compound & space group & system & method & mean outward shift of the defect site's first shell of neighbours [Å] & largest shift of a host atom [Å] \\
\hline
CaZrTa$_{2}$O$_{8}$ & C2, #5 & neutral O monovacancy (VO) (site 2 of 4), 24-atom cell & PBEsol & 0.002 & 0.203 \\
SiGe$_{7}$ & P3m1, #156 & neutral Si antisite on the Ge site (SiGe) (site 3 of 7), 72-atom cell & PBEsol & -0.039 & 0.042 \\